Calculated properties

## a-SiO2 with CH3 bonded to surface Si at 4.1 groups/nm², surface O atom (bonded to Si, and to Hf of the adsorbate; 0.7 Å below the adsorbate-free surface's top heavy atom) beside reacted HfI4 (split into HfI3 (on O) and I (on Si)), areal coverage of 0.69 per square nanometer
r²SCAN on r²SCAN+rVV10 geometries results
remark: one small patch, and a learned potential made the glass; other products may be lower
O Bader charge (ground state): -1.40 e
Bader charge on O in the core-hole state, including the charge of the hole: -0.82 e